- (111)-oriented Si slab terminated with one H per top atom and then given 0.9 Cl-for-H substitutions per nm², recoil ejection of Cl from the surface, kick along the outward normal to the Cl atom, which has 1 Cl-Si bond to the surface and is outermost, 1.15 nm² cell at 0 K: r²SCAN (remark: Bader's method divides the host's own bonds unreliably) mean Bader charge of the Si bonded to it (before the kick) 0.46 e